Computed values

- Al3Ga2PSb4 (space group Cm, monoclinic), neutral antimony vacancy (next to 1 Al and 3 Ga), 30-atom supercell, elemental reference states: DFT-LDA (remark: doubtful: it includes the strain energy of another functional's geometry) formation energy 3.40 eV